AM05 gives a neutral Rh vacancy in Mg2ZrRh (space group F-43m) (32-atom cell, from the pure elements) (remark: doubtful: it includes the strain energy of another functional's geometry) an energy of formation of 3.08 eV.

r2SCAN gives a neutral molybdenum vacancy (site 1 of 3) in Nb$_{3}$Mo$_{3}$Al$_{2}$C$_{4}$ (space group P3m1) (48-atom host supercell, chemical potentials taken from the elemental phases) an energy of formation of 0.92 eV.

BEEF-vdW gives a neutral oxygen vacancy (next to 3 Mg and 3 Ni) in Mg$_{5}$Ni$_{3}$O$_{8}$ (space group R-3m) (32-atom host supercell, chemical potentials taken from the elemental phases) (remark: doubtful: it includes the strain energy of another functional's geometry) an energy of formation of 4.29 eV.

r2SCAN predicts that a neutral barium vacancy in Ba$_{2}$MgGa$_{4}$Al$_{3}$ (space group P-4m2) (30-atom host supercell, chemical potentials taken from the elemental phases) has an energy of formation of 3.45 eV.